First-principles data

r2SCAN+rVV10 gives C21H16Cl2O in C2/c, no. 15 an average atomic basin volume of carbon from Bader analysis of 10.1 Å3, an average atomic basin volume of hydrogen from Bader analysis of 6.2 Å3, an average atomic basin volume of oxygen from Bader analysis of 19.0 Å3 and an average atomic basin volume of chlorine from Bader analysis of 30.3 Å3.